r²SCAN+U predicts that CoKNi2O6 (P-31m, no. 162) has a magnetic moment of 0.0 Bohr magnetons per atom.
r²SCAN gives B2C2Pr (I4/mcm, no. 140) a formation energy per atom of -0.5 eV atom⁻¹.
a fit to the RPA's screening (on r²SCAN's bands) gives Cl3CsSn (R3m, no. 160) an inverse screening length of 1.11 Å⁻¹.
r²SCAN gives PdO2 (P42/mnm) a formation energy per atom of -0.4 eV atom⁻¹.